Calculated properties

Formula & Symmetry & System & Method & H adsorption energy (r2SCAN) [eV] & r2SCAN E$_{ad}$(CH$_3$) [eV] & r²SCAN adsorption energy difference ΔE_H − ΔE_CH$_3$ [eV] \\
\hline
pyrochlore In$_2$Ir$_2$O$_7$ & - & (111) facet & r²SCAN & -1.93 & -0.70 & -1.23 \\
cubic Cu$_2$NiMn$_3$O$_8$ & P4$_3$32, #212 & (100) facet, slab: large & r²SCAN & -0.93 & 0.72 & -1.65 \\
orthorhombic Cu$_2$GeTe$_3$ & Imm2, #44 & (101) facet & r²SCAN & -0.02 & 0.28 & -0.31 \\
rhombohedral ScFeCo$_2$ & R$\bar{3}$m, #166 & (0001) facet & r²SCAN & -0.72 & -0.22 & -0.50 \\